HfSe$_3$ (hafnium triselenide) (No. 11), (001) slab
functional: r2SCAN+D4
ionization potential: 5.58 eV

SmSb3Se6 (P21/m), (001) surface
functional: r2SCAN+rVV10
remark: 4f levels left out
ionization potential: 5.59 eV

CuHg$_2$AlTe$_4$ (No. 31), (110) slab
functional: r2SCAN
ionization potential: 5.09 eV

CdGaSbTe (No. 160), (11$\bar{2}$0) slab
functional: r2SCAN+rVV10
ionization potential: 5.11 eV